Calculated properties

monoclinic Sm2LaTl3S6 in C2/m
functional: r2SCAN+rVV10 shifted to the HSE06 gap
n (E ∥ a, λ = 589 nm): 2.72
real part of the refractive index for E ∥ b at 589 nm: 2.72
index of refraction at 589 nm for light polarized perpendicular to the ab-plane: 2.76

orthorhombic NpZnRbS3 in Cmcm
functional: r2SCAN+rVV10 shifted to the HSE06 gap
n (E ∥ a, λ = 589 nm): 2.53
real part of the refractive index for E ∥ b at 589 nm: 2.18
refractive index along the c axis at 589 nm: 2.49

orthorhombic Bi3LaO4Cl4 in Amm2
functional: r2SCAN shifted to the HSE06 gap
n (E ∥ a, λ = 589 nm): 2.35
real part of the refractive index for E ∥ b at 589 nm: 2.35
refractive index along the c axis at 589 nm: 2.21

orthorhombic OsScH5 in Cmcm
functional: r2SCAN shifted to the HSE06 gap
n (E ∥ a, λ = 589 nm): 3.21
real part of the refractive index for E ∥ b at 589 nm: 3.21
refractive index along the c axis at 589 nm: 3.95

rhombohedral RhDySr3O6 in R-3c
functional: r2SCAN shifted to the HSE06 gap
ordinary index n_o at 589 nm (E ⊥ c): 2.04
refractive index along the c axis at 589 nm: 2.17

GeTeBr in C2/m
functional: r2SCAN+rVV10 shifted to the HSE06 gap
refractive index (589 nm, 7° from c): 2.89
refractive index at 589 nm for light polarized almost perpendicular to the bc plane: 3.56
real part of the refractive index for E ∥ b at 589 nm: 5.71

Rb2NiNp3O12 in R-3m
functional: r2SCAN shifted to the HSE06 gap
ordinary index n_o at 589 nm (E ⊥ c): 2.16
refractive index along the c axis at 589 nm: 2.15

monoclinic Rb3NpP2O8 in C2/m
functional: r2SCAN shifted to the HSE06 gap
refractive index (589 nm, 7° from c): 1.64
refractive index at 589 nm for light polarized almost perpendicular to the bc plane: 1.66
real part of the refractive index for E ∥ b at 589 nm: 1.67

BaBe2AsP in I4mm
functional: r2SCAN shifted to the HSE06 gap
ordinary index n_o at 589 nm (E ⊥ c): 3.11
refractive index along the c axis at 589 nm: 3.44

triclinic B8P4Br6 in P-1
functional: r2SCAN+rVV10 shifted to the HSE06 gap
refractive index (589 nm, 36° from c): 2.04
refractive index at 589 nm for light polarized at 24° to a: 2.09
refractive index at 589 nm for light polarized at 36° to b: 2.11

monoclinic TiUI6 in C2/m
functional: r2SCAN+U+rVV10 shifted to the HSE06 gap
refractive index (589 nm, 4° from c): 1.07
refractive index at 589 nm for light polarized at 30° to b: 2.21
refractive index at 589 nm for light polarized at 30° to a: 2.22

AcMo3(BO3)4 in R32
functional: r2SCAN+U shifted to the HSE06 gap
ordinary index n_o at 589 nm (E ⊥ c): 2.02
refractive index along the c axis at 589 nm: 1.94